Calculated properties

Compound; Space group; System; Functional; Remark; N↑ − N↓ summed over all Mg atoms [electrons]; N↑ − N↓ summed over all O atoms [electrons]; N↑ − N↓ summed over all S atoms [electrons]
MgO; Fm3̄m, #225; S(O) center, charge state +3, total spin 1/2, approximate point group C1; DD-PBE0 on HSE06 geometries; this charge is never the stable one; 0.02; 0.59; 0.39